PBEsol Born-Oppenheimer dynamics gives In knocked out of AlAs an Ed of 8.95 eV.